DFT results

At the optB88-vdW//rev-vdW-DF2 level, Al(CH3)2Cl on the Al-terminated (100) surface of RuAl precovered with 5.6 Cl/nm² (1.07 nm² cell) (remark: the same calculation in rev-vdW-DF2 missed its lab check on clean surfaces; the search may have missed a lower arrangement of the layer) shows an adsorption energy (negative if bound) of -1.73 eV and a change in adsorption energy from the clean surface (positive if weaker) of 0.06 eV.

According to rev-vdW-DF2, MoO2(acac)2 adsorbed on Mo(110) precovered with 9.1 CO per nm² (1.75 nm² cell, acac: acetylacetonate) (remark: this method missed its lab check on clean surfaces) has an adsorption energy (negative if bound) of -3.78 eV.

At the RPBE//rev-vdW-DF2 level, Rh(acac)(cod) adsorbed on Rh(211) precovered with 5.6 Al per nm² (1.78 nm² cell, acac: acetylacetonate, cod: 1,5-cyclooctadiene) (remark: the same calculation in rev-vdW-DF2 missed its lab check on clean surfaces; it may split as it lands) shows an adsorption energy (negative if bound) of -0.40 eV.

At the rev-vdW-DF2 level, Zn(C2H5)2 on ruthenium(0001) with a Me-amd precoverage of 3.1 per nm² (1.59 nm² cell, Me-amd: N,N'-dimethylacetamidinate) (remark: this method missed its lab check on clean surfaces) shows an adsorption energy (negative if bound) of -0.72 eV.